We ran GGA-PBEsol on Ag₂CdSiSe₂Te₂ [C2] and found that its volume is 27.5 Å³ per atom.